First-principles data

According to vdW-DF3-opt1, a V_Mg[0] center in Mg2 Ni3 Sc3 (P63/mcm) (32-atom cell) has a density of states N(E) averaged over approximately EF ± 0.4 eV of 0.797 states/eV per atom. According to DFT-HSE06, C3 Nb2 V2 (R3m) (remark: doubtful: the cell isn't fully relaxed) has a density of states N(E) averaged over approximately EF ± 0.4 eV of 0.388 states/eV per atom. At the SevenNet-0 (machine-learned potential) level, the (100) surface of NpRu2Si2 (I4/mmm) (6.2 Å film) shows a surface formation energy of 1.61 J m⁻². According to HSE12s, the (001) surface of HoVO4 (I41/a) (11.1 Å film) has a max. atomic spin moment ms of 3.953 μB. At the DFT-r2SCAN level, an Au_Se[0] center in Au1 Cs5 O2 Se1 (P4/mmm) (36-atom cell) shows a calculated largest eigenvalue gap in the neighborhood of the Fermi level of 1.059 eV and a calculated gap between the highest occupied and lowest unoccupied levels of 0.000 eV. At the DFT-PBEsol level, Ni1 Pt2 Rh21 (Immm) shows a cell volume per atom of 13.5 Å3/atom. At the PET-OMat-S (machine-learned potential) level, Mg1 Se3 Y2 (001) (I4/mmm) (8.6 Å film) shows a surface formation energy of 0.62 J m⁻². At the DFT-r2SCAN level, Fe substituting for Pt in Hf6PtSn (Pm-3) (1 in 4) (remark: doubtful) shows a substitution energy of 3.15 eV.